Relaxed structures from a DFT study of an ordered monolayer of the amine C12H27N (R-NH2 → RNH2*, R = dodecyl) on bare TiC(100)

They can include metastable forms, forms that only their symmetry keeps from distorting, and reference structures, such as a clean host or a free molecule. Many lattices were held, and may come from another functional. Learned potentials proposed many of the starting structures, and made any amorphous part.

A slab (20 C, 27 H, 1 N and 8 Ti atoms), relaxed in rev-vdW-DF2 with the first 8 atoms held:
56
Lattice="-0.8474 4.2368 0 -4.2368 -0.8474 0 0 0 42" pbc="T T F"
Ti -2.118 -0.424 1
C 0 0 1
C -2.542 1.695 1
Ti -0.424 2.118 1
C -2.118 -0.424 3.16
Ti 0 0 3.16
Ti -2.542 1.695 3.16
C -0.424 2.118 3.16
Ti -2.118 -0.423 5.303
C 0 0.001 5.316
Ti -4.658 1.272 5.302
C -2.543 1.694 5.303
Ti -0.002 0 7.364
Ti -2.528 1.702 7.465
C -0.435 2.115 7.507
C -2.968 3.806 7.512
H -3.791 1.766 9.73
N -2.783 1.583 9.801
H -2.665 0.579 9.967
H -1.863 3.381 10.348
C -2.12 2.407 10.815
H -1.161 1.923 11.072
H -3.899 3.139 11.786
C -2.957 2.632 12.075
H -3.254 1.648 12.49
H -1.092 0.189 12.744
C -2.253 3.447 13.16
H -1.321 2.932 13.459
H -3.205 -0.036 14.096
C -3.124 3.677 14.395
H -3.447 2.696 14.797
H -1.256 1.213 15.104
C -1.583 0.232 15.503
H -1.506 3.942 15.805
H -3.385 0.99 16.432
C -2.463 0.456 16.732
H -2.798 -0.526 17.122
H -1.432 2.212 17.466
C -1.771 1.23 17.853
H -0.853 0.691 18.155
H -3.57 1.994 18.784
C -2.654 1.449 19.081
H -2.998 0.466 19.461
H -1.609 3.189 19.831
C -1.954 2.206 20.21
H -1.039 1.657 20.502
H -3.739 2.983 21.157
C -2.83 2.421 21.444
H -3.186 1.439 21.813
H -0.909 -0.102 22.199
C -2.113 3.157 22.576
H -1.206 2.592 22.856
H -3.034 -0.274 23.577
C -2.98 3.374 23.816
H -3.315 2.413 24.241
H -2.428 3.913 24.602

A slab (20 C, 27 H, 1 N and 8 Ti atoms), relaxed in rev-vdW-DF2 with the first 8 atoms held:
56
Lattice="-0.8474 4.2368 0 -4.2368 -0.8474 0 0 0 42" pbc="T T F"
Ti -2.118 -0.424 1
C 0 0 1
C -2.542 1.695 1
Ti -0.424 2.118 1
C -2.118 -0.424 3.16
Ti 0 0 3.16
Ti -2.542 1.695 3.16
C -0.424 2.118 3.16
Ti -4.657 1.271 5.302
C -2.543 1.695 5.302
Ti -2.965 3.812 5.302
C -0.847 4.236 5.316
Ti -0.85 4.235 7.363
C -2.122 -0.417 7.512
Ti -2.527 1.694 7.464
C -0.435 2.117 7.506
H -3.663 1.148 9.727
N -2.802 1.703 9.798
H -3.08 2.673 9.973
H -1.257 0.397 10.328
C -1.87 1.19 10.805
H -1.172 2.005 11.069
H -3.219 -0.188 11.766
C -2.551 0.645 12.061
H -3.21 1.43 12.482
H -1.754 3.63 12.719
C -1.584 0.163 13.141
H -0.932 1.002 13.451
H -3.787 2.985 14.058
C -2.297 -0.406 14.368
H -2.987 0.363 14.771
H -1.505 2.609 15.078
C -2.202 3.372 15.479
H -0.721 -0.015 15.796
H -3.552 1.941 16.381
C -2.929 2.8 16.695
H -3.637 3.558 17.086
H -1.279 1.607 17.43
C -1.993 2.36 17.82
H -1.376 3.222 18.139
H -3.327 0.911 18.717
C -2.722 1.782 19.033
H -3.446 2.53 19.412
H -1.059 0.621 19.788
C -1.786 1.366 20.168
H -1.185 2.24 20.483
H -3.097 -0.101 21.072
C -2.512 0.786 21.382
H -3.253 1.522 21.751
H -1.675 3.908 22.147
C -1.572 0.399 22.524
H -0.993 1.289 22.833
H -3.696 3.138 23.472
C -2.288 -0.188 23.74
H -3.007 0.531 24.164
H -2.422 3.781 24.535

A slab (20 C, 27 H, 1 N and 8 Ti atoms), relaxed in rev-vdW-DF2 with the first 8 atoms held:
56
Lattice="-0.8474 4.2368 0 -4.2368 -0.8474 0 0 0 42" pbc="T T F"
Ti -2.118 -0.424 1
C 0 0 1
C -2.542 1.695 1
Ti -0.424 2.118 1
C -2.118 -0.424 3.16
Ti 0 0 3.16
Ti -2.542 1.695 3.16
C -0.424 2.118 3.16
Ti -2.118 -0.422 5.303
C -0.001 0.001 5.314
Ti -4.66 1.272 5.301
C -2.543 1.695 5.303
Ti -5.083 3.388 7.363
Ti -2.544 1.705 7.464
C -0.429 2.115 7.513
C -2.964 3.805 7.506
H -1.892 0.67 9.76
N -2.51 1.484 9.818
H -3.449 1.15 10.043
H -1.344 3.173 10.147
C -2.018 2.515 10.733
H -2.876 3.136 11.045
H -0.447 1.331 11.618
C -1.254 2.011 11.96
H -0.739 2.878 12.419
H -2.557 0.4 12.618
C -2.074 1.303 13.037
H -2.897 1.966 13.365
H -0.393 0.262 13.916
C -1.223 0.916 14.247
H -0.739 1.829 14.648
H -3.3 3.531 14.995
C -1.989 0.226 15.375
H -2.828 0.871 15.699
H -1.113 3.493 16.253
C -1.106 -0.1 16.579
H -0.641 0.836 16.947
H -3.156 2.519 17.369
C -2.693 3.458 17.731
H -2.684 -0.134 18.057
H -0.961 2.5 18.605
C -1.797 3.149 18.93
H -1.329 4.087 19.286
H -3.008 1.545 19.732
C -2.534 2.48 20.09
H -3.366 3.133 20.417
H -0.815 1.499 20.964
C -1.639 2.165 21.287
H -1.154 3.096 21.637
H -2.879 0.591 22.092
C -2.387 1.514 22.451
H -3.205 2.185 22.774
H -0.687 0.492 23.365
C -1.497 1.184 23.649
H -1.028 2.093 24.061
H -2.074 0.709 24.458

A slab (44 C, 54 H, 2 N and 20 Ti atoms), relaxed in rev-vdW-DF2 with the first 20 atoms held:
120
Lattice="0 11.0156 0 -4.2368 -0.8474 0 0 0 42" pbc="T T F"
Ti -2.118 -0.424 1
C 0 0 1
C -2.542 1.695 1
Ti -0.424 2.118 1
Ti -2.966 3.813 1
C -0.847 4.237 1
C -3.39 5.931 1
Ti -1.271 6.355 1
Ti -3.813 8.05 1
C -1.695 8.474 1
C -2.118 -0.424 3.16
Ti 0 0 3.16
Ti -2.542 1.695 3.16
C -0.424 2.118 3.16
C -2.966 3.813 3.16
Ti -0.847 4.237 3.16
Ti -3.39 5.931 3.16
C -1.271 6.355 3.16
C -3.813 8.05 3.16
Ti -1.695 8.474 3.16
Ti -2.12 -0.413 5.294
C 0 0.002 5.312
C -2.542 1.693 5.309
Ti -0.423 2.116 5.307
Ti -2.965 3.812 5.304
C -0.847 4.237 5.32
C -3.389 5.932 5.312
Ti -1.269 6.357 5.309
Ti -3.81 8.038 5.296
C -1.693 8.471 5.315
Ti -0.847 4.236 7.371
Ti -1.696 8.485 7.376
Ti -4.235 10.157 7.374
Ti -2.538 1.685 7.468
C -0.425 2.12 7.512
C -2.969 3.819 7.527
Ti -3.378 5.929 7.477
C -1.276 6.358 7.518
C -3.818 8.069 7.512
C -2.116 10.577 7.51
N -2.619 1.749 9.791
H -3.152 2.624 9.801
N -3.526 6.062 9.824
H -3.883 0.082 9.928
H -0.215 6.477 9.892
H -3.64 7.072 9.94
H -1.67 1.962 10.112
H -1.86 4.827 10.156
H -1.578 10.35 10.479
C -3.242 0.688 10.598
C -2.549 5.466 10.75
H -1.938 6.273 11.194
C -2.206 -0.204 11.266
H -3.903 1.118 11.379
H -3.851 3.875 11.382
H -3.429 9.039 11.512
H -1.541 0.423 11.891
C -3.178 4.618 11.853
H -1.447 3.346 12.052
C -2.846 9.738 12.143
H -1.122 8.437 12.335
H -3.827 5.252 12.488
C -2.148 3.889 12.716
H -3.583 10.216 12.82
C -1.844 8.96 12.994
H -3.394 2.177 13.139
H -1.533 4.626 13.266
H -3.082 7.219 13.346
H -1.246 9.676 13.589
C -2.766 2.894 13.698
H -1.021 1.624 13.843
C -2.507 7.957 13.936
H -0.777 6.693 14.236
H -3.457 3.428 14.38
C -1.74 2.119 14.525
H -3.255 8.489 14.558
H -2.957 0.355 14.821
C -1.527 7.226 14.852
H -1.143 2.825 15.133
H -2.785 5.502 15.203
C -2.373 1.067 15.436
H -0.956 7.967 15.443
H -0.635 10.804 15.622
C -2.199 6.23 15.796
H -3.107 1.559 16.103
H -0.469 4.963 16.056
C -1.364 0.296 16.285
H -2.937 6.764 16.427
H -2.585 9.553 16.61
C -1.215 5.479 16.691
H -0.773 1.011 16.889
H -2.459 3.738 17.004
C -2.009 10.281 17.212
H -0.64 6.205 17.296
H -0.28 9.005 17.449
C -1.88 4.458 17.613
H -2.751 -0.225 17.857
H -0.152 3.18 17.851
C -1.007 9.538 18.093
H -2.622 4.972 18.255
C -0.892 3.694 18.494
H -2.251 7.81 18.486
H -0.414 10.272 18.67
H -2.141 1.958 18.79
H -0.312 4.411 19.106
C -1.649 8.541 19.058
H -4.146 6.435 19.263
C -1.562 2.669 19.409
H -4.064 0.523 19.684
H -2.365 9.076 19.712
C -0.633 7.797 19.923
H -2.304 3.185 20.047
C -0.582 1.897 20.292
H -1.839 6.022 20.331
H -0.041 8.531 20.499
H -1.102 1.144 20.906
C -1.258 6.782 20.879
H -0.041 2.573 20.974
H -0.487 6.257 21.467
H -1.943 7.273 21.59

A slab (44 C, 54 H, 2 N and 20 Ti atoms), relaxed in rev-vdW-DF2 with the first 20 atoms held:
120
Lattice="5.9315 3.3894 0 -3.3894 5.9315 0 0 0 42" pbc="T T F"
C 0 0 1
Ti -0.424 2.118 1
C 1.695 2.542 1
Ti 3.813 2.966 1
C -0.847 4.237 1
Ti 1.271 4.66 1
C 3.389 5.084 1
Ti -1.271 6.355 1
C 0.847 6.779 1
Ti 2.966 7.202 1
Ti 0 0 3.16
C -0.424 2.118 3.16
Ti 1.695 2.542 3.16
C 3.813 2.966 3.16
Ti -0.847 4.237 3.16
C 1.271 4.66 3.16
Ti 3.389 5.084 3.16
C -1.271 6.355 3.16
Ti 0.847 6.779 3.16
C 2.966 7.202 3.16
Ti -0.434 2.115 5.291
C 1.699 2.544 5.312
Ti 3.812 2.967 5.303
C 5.927 3.389 5.309
C -0.847 4.237 5.307
Ti 1.28 4.673 5.305
C 3.386 5.086 5.321
Ti -1.259 6.359 5.291
C 0.847 6.778 5.315
Ti 2.955 7.19 5.303
Ti 1.684 2.545 7.376
Ti -0.851 4.236 7.361
Ti -3.376 5.929 7.367
C -0.407 2.114 7.495
C 3.817 2.962 7.531
C 1.265 4.637 7.52
Ti 3.392 5.091 7.476
C -1.284 6.349 7.503
Ti 0.833 6.794 7.474
C 2.976 7.218 7.515
H 4.276 4.234 9.716
H 0.787 5.51 9.758
N 0.826 6.533 9.784
H -0.721 3.101 9.862
N 3.694 5.07 9.851
H 1.792 6.809 9.983
H 2.554 1.849 10.113
H 2.874 4.764 10.388
C -1.482 2.722 10.571
C -0.141 7.155 10.705
H 3.771 6.957 10.794
H 4.682 2.725 11.205
H -0.756 6.375 11.192
H -0.134 1.373 11.558
C 0.573 8.01 11.745
C -0.784 2.227 11.836
H 0.816 3.685 11.812
H 3.242 2.767 12.222
H 1.921 6.42 12.377
C 0.075 3.284 12.534
H 4.401 5.214 12.55
H -0.553 4.144 12.839
C 1.326 7.237 12.831
H -2.937 5.21 12.934
H 1.409 1.842 13.432
H 0.601 6.744 13.508
C 2.251 8.157 13.628
C 0.803 2.711 13.754
H 2.434 4.143 13.788
H 5.054 3.081 14.017
H 3.573 6.628 14.411
H 0.054 2.303 14.462
C 1.701 3.703 14.494
H -1.278 5.477 14.818
C 2.985 7.488 14.787
H 1.094 4.553 14.861
H 3.039 2.202 15.296
C -2.024 5.067 15.529
H 2.248 7.062 15.496
C 2.449 3.063 15.667
H 4.114 4.447 15.707
H -2.615 5.937 15.876
H 1.713 2.636 16.378
H -0.711 3.569 16.378
C 3.373 4.025 16.415
C -1.3 4.442 16.72
H 0.369 5.822 16.746
H 2.785 4.888 16.784
H 1.303 8.44 17.224
H -2.048 4.038 17.43
C -0.382 5.419 17.454
H -0.138 1.345 17.624
C 4.109 3.376 17.589
H -0.972 6.292 17.793
H 3.368 2.96 18.3
H 0.917 3.915 18.307
C 5.037 4.338 18.331
C 0.334 4.791 18.65
H 4.457 5.218 18.671
H 2.012 6.159 18.691
H -2.998 5.366 19.196
H -0.421 4.389 19.354
C 1.257 5.754 19.395
C -0.182 0.321 19.53
H 1.508 1.668 19.532
H 0.675 6.628 19.746
H 4.996 3.329 20.247
H 2.552 4.238 20.23
C 0.756 1.291 20.252
H 0.18 2.177 20.576
C 1.971 5.111 20.585
H 3.659 6.492 20.642
H -1.331 5.723 21.159
H 1.217 4.707 21.287
C 2.893 6.081 21.322
C -1.926 6.602 21.456
H 2.326 6.933 21.73
H 2.143 1.389 21.94
H 3.416 5.592 22.159
H -2.654 6.267 22.213

A slab (44 C, 54 H, 2 N and 20 Ti atoms), relaxed in rev-vdW-DF2 with the first 20 atoms held:
120
Lattice="0 11.0156 0 -4.2368 -0.8474 0 0 0 42" pbc="T T F"
Ti -2.118 -0.424 1
C 0 0 1
C -2.542 1.695 1
Ti -0.424 2.118 1
Ti -2.966 3.813 1
C -0.847 4.237 1
C -3.39 5.931 1
Ti -1.271 6.355 1
Ti -3.813 8.05 1
C -1.695 8.474 1
C -2.118 -0.424 3.16
Ti 0 0 3.16
Ti -2.542 1.695 3.16
C -0.424 2.118 3.16
C -2.966 3.813 3.16
Ti -0.847 4.237 3.16
Ti -3.39 5.931 3.16
C -1.271 6.355 3.16
C -3.813 8.05 3.16
Ti -1.695 8.474 3.16
C -2.543 1.698 5.312
Ti -0.425 2.13 5.294
Ti -2.968 3.813 5.309
C -0.846 4.237 5.312
C -3.39 5.931 5.322
Ti -1.272 6.356 5.304
Ti -3.813 8.052 5.308
C -1.697 8.474 5.309
C -4.236 10.166 5.31
Ti -2.116 10.581 5.292
Ti -0.003 0.01 7.371
Ti -2.538 1.681 7.371
Ti -3.393 5.931 7.376
C -2.121 -0.408 7.505
C -0.415 2.097 7.513
C -2.949 3.816 7.517
Ti -0.86 4.236 7.478
C -1.27 6.353 7.534
C -3.818 8.049 7.511
Ti -1.697 8.485 7.472
H -3.836 3.611 9.786
N -0.557 4.091 9.8
H -1.983 7.425 9.825
N -1.829 8.438 9.808
H -0.501 3.075 9.912
H -3.661 9.462 9.855
H -2.2 5.317 10.247
H -0.893 8.614 10.184
H -1.876 0.071 10.467
C -2.857 9.177 10.562
C -1.415 4.752 10.792
H -0.141 6.456 11.07
C -2.296 10.417 11.242
H -3.324 8.532 11.336
H -4.137 0.53 11.406
H -1.942 3.993 11.399
C -0.659 5.71 11.705
H -1.46 10.117 11.903
C -3.35 0.13 12.075
H -2.423 6.872 12.137
H -4.104 4.317 12.25
H -2.319 2.02 12.284
H -3.858 -0.599 12.738
C -1.58 6.423 12.691
H -0.395 8.224 12.829
C -2.771 1.25 12.938
H -0.372 3.197 13.28
H -2.036 5.68 13.372
H -1.938 0.842 13.542
C -0.89 7.508 13.514
H -2.648 8.727 13.816
C -3.789 1.904 13.874
H -0.078 7.059 14.117
H -2.674 3.734 14.161
C -1.848 8.269 14.427
H -0.028 1.969 14.497
H -0.668 10.075 14.598
C -3.173 2.966 14.784
H -0.747 4.952 15.111
H -2.359 7.551 15.1
C -1.171 9.35 15.268
H -2.368 2.505 15.387
H -2.932 -0.448 15.579
C -4.176 3.648 15.714
H -0.367 8.893 15.875
H -3.038 5.468 15.978
C -2.14 10.091 16.187
H -0.434 3.731 16.345
H -0.977 0.886 16.43
C -3.549 4.715 16.611
H -2.66 9.355 16.831
H -1.111 6.728 16.898
C -1.472 0.129 17.07
H -2.754 4.256 17.227
H -3.261 1.289 17.431
C -0.319 6.268 17.519
H -0.663 10.672 17.656
H -3.429 7.249 17.789
C -2.447 0.824 18.019
H -0.833 5.516 18.147
H -1.298 2.639 18.279
C -3.934 6.489 18.418
H -2.935 0.062 18.658
H -1.505 8.481 18.711
C -1.803 1.884 18.912
H -3.137 6.033 19.034
H -3.598 3.042 19.216
C -0.71 8.027 19.331
H -1.004 1.418 19.52
H -3.839 9.037 19.647
C -2.803 2.583 19.832
H -1.213 7.263 19.953
H -1.671 4.427 20.135
C -0.098 9.095 20.237
H -3.308 1.825 20.458
C -2.178 3.649 20.731
H -3.576 7.813 20.909
H -0.866 9.577 20.864
H -1.425 3.212 21.408
H -2.939 4.147 21.353

A slab (24 C, 27 H, 1 N and 12 Ti atoms), relaxed in rev-vdW-DF2 with the first 12 atoms held:
64
Lattice="-3.3894 5.9315 0 -4.2368 -0.8474 0 0 0 42" pbc="T T F"
Ti -2.118 -0.424 1
C 0 0 1
Ti -4.66 1.271 1
C -2.542 1.695 1
C -5.084 3.389 1
Ti -2.966 3.813 1
C -2.118 -0.424 3.16
Ti 0 0 3.16
C -4.66 1.271 3.16
Ti -2.542 1.695 3.16
Ti -5.084 3.389 3.16
C -2.966 3.813 3.16
Ti -2.118 -0.424 5.306
C 0 0 5.311
Ti -4.658 1.26 5.291
C -2.542 1.692 5.313
C -5.084 3.391 5.312
Ti -2.968 3.824 5.291
Ti -2.545 1.703 7.371
Ti -5.083 3.379 7.372
C -2.117 -0.419 7.513
C -4.664 1.288 7.517
C -2.963 3.803 7.505
Ti -3.386 5.926 7.479
N -0.066 0.097 9.809
H -0.617 0.96 9.856
H -4.733 4.376 9.933
H -3.358 -0.521 10.134
H -2.366 3.63 10.31
C -4.047 4.933 10.6
H -4.175 2.182 11.159
C -2.991 3.987 11.152
H -4.655 5.328 11.438
H -6.564 3.698 11.841
H -1.837 1.558 11.906
C -3.612 2.8 11.887
C -2.591 1.934 12.625
H -4.359 3.168 12.617
H -3.735 0.095 12.66
H -2.029 2.568 13.338
C -3.217 0.76 13.379
H -4.794 5.512 13.535
H -4.008 1.143 14.054
C -2.213 -0.054 14.196
H -6.737 4.034 14.194
H -1.717 0.61 14.93
C -6.226 4.688 14.928
H -4.419 3.503 15.036
H -7.021 5.05 15.608
H -2.112 2.866 15.706
C -5.214 3.86 15.721
C -5.832 2.663 16.444
H -4.026 1.472 16.536
H -4.703 4.51 16.458
H -2.383 3.867 17.134
H -1.728 0.844 17.192
C -4.818 1.825 17.224
C -1.207 1.473 17.937
H -3.64 -0.604 18.048
H -4.307 2.468 17.967
H -1.993 1.832 18.626
C -4.438 -0.228 18.71
H -4.079 5.68 19.177
H -3.954 0.354 19.511

A slab (24 C, 27 H, 1 N and 12 Ti atoms), relaxed in rev-vdW-DF2 with the first 12 atoms held:
64
Lattice="-3.3894 5.9315 0 -4.2368 -0.8474 0 0 0 42" pbc="T T F"
Ti -2.118 -0.424 1
C 0 0 1
Ti -4.66 1.271 1
C -2.542 1.695 1
C -5.084 3.389 1
Ti -2.966 3.813 1
C -2.118 -0.424 3.16
Ti 0 0 3.16
C -4.66 1.271 3.16
Ti -2.542 1.695 3.16
Ti -5.084 3.389 3.16
C -2.966 3.813 3.16
Ti -2.118 -0.423 5.306
C 0 0 5.311
Ti -4.658 1.26 5.29
C -2.542 1.693 5.312
C -5.085 3.393 5.314
Ti -2.968 3.826 5.292
Ti -2.543 1.705 7.373
Ti -5.082 3.381 7.371
Ti -0.005 0.009 7.48
C -4.662 1.283 7.506
C -2.961 3.797 7.516
C -5.508 5.505 7.514
N -7.55 4.997 9.812
H -2.876 0.714 9.925
H -6.993 4.137 9.854
H -4.252 5.611 10.149
H -5.233 1.48 10.303
C -3.563 0.164 10.596
C -4.614 1.116 11.146
H -3.406 2.906 11.163
H -2.955 -0.23 11.435
H -1.047 1.411 11.833
C -3.986 2.298 11.885
H -5.74 3.568 11.877
H -3.252 1.922 12.626
C -5.004 3.179 12.608
H -3.831 4.999 12.663
H -5.587 2.554 13.312
C -4.37 4.342 13.374
H -2.777 -0.382 13.508
H -3.596 3.945 14.059
H -0.823 1.07 14.182
C -5.371 5.173 14.178
C -1.347 0.423 14.913
H -5.886 4.518 14.907
H -3.142 1.626 15.01
H -0.561 0.051 15.598
C -2.354 1.265 15.699
H -5.442 2.251 15.683
H -2.873 0.622 16.437
C -1.727 2.458 16.421
H -3.525 3.661 16.509
H -5.179 1.25 17.113
C -2.736 3.303 17.199
H -5.816 4.279 17.167
H -3.253 2.664 17.941
C -6.342 3.652 17.912
H -3.902 5.74 18.021
H -5.559 3.29 18.603
C -3.106 5.359 18.683
H -3.461 -0.551 19.15
H -3.594 4.781 19.485

A slab (24 C, 27 H, 1 N and 12 Ti atoms), relaxed in rev-vdW-DF2 with the first 12 atoms held:
64
Lattice="-3.3894 5.9315 0 -4.2368 -0.8474 0 0 0 42" pbc="T T F"
Ti -2.118 -0.424 1
C 0 0 1
Ti -4.66 1.271 1
C -2.542 1.695 1
C -5.084 3.389 1
Ti -2.966 3.813 1
C -2.118 -0.424 3.16
Ti 0 0 3.16
C -4.66 1.271 3.16
Ti -2.542 1.695 3.16
Ti -5.084 3.389 3.16
C -2.966 3.813 3.16
Ti -4.657 1.259 5.292
C -2.54 1.691 5.313
C -5.084 3.391 5.312
Ti -2.967 3.825 5.29
Ti -5.505 5.506 5.307
C -3.39 5.93 5.315
Ti -2.544 1.704 7.368
Ti -5.08 3.378 7.373
C -2.13 -0.427 7.518
C -4.666 1.292 7.509
C -2.965 3.804 7.502
Ti -7.608 5.072 7.485
H -1.273 -0.086 9.797
N -0.284 0.192 9.818
H -4.505 0.373 9.831
H -2.527 3.597 10.183
H -4.122 3.72 10.921
H -6.157 5.018 10.939
C -3.065 4.034 11.045
C -7.217 4.708 10.983
H -1.994 1.504 11.726
H -4.232 -0.802 11.926
H -3.639 1.649 12.359
C -2.524 3.504 12.372
C -2.596 1.985 12.523
H -5.711 2.985 12.501
H -3.083 3.972 13.207
H -5.023 5.407 13.342
C -2.117 1.514 13.898
H -3.265 -0.318 13.98
C -2.216 0.005 14.12
H -1.07 1.841 14.052
H -2.705 2.033 14.681
H -4.608 3.465 14.954
C -5.124 5.495 15.503
H -6.256 3.65 15.554
H -0.69 -0.103 15.655
C -5.214 3.984 15.723
H -2.329 0.083 16.279
H -4.196 1.52 16.573
H -1.628 2.526 17.127
C -4.759 3.54 17.114
C -4.832 2.029 17.325
H -3.721 3.886 17.29
H -5.377 4.045 17.881
H -3.851 -0.45 18.194
C -4.409 1.591 18.728
H -1.276 0.556 18.796
C -4.482 0.078 18.929
H -3.38 1.947 18.923
H -5.05 2.098 19.473
H -4.146 -0.219 19.935
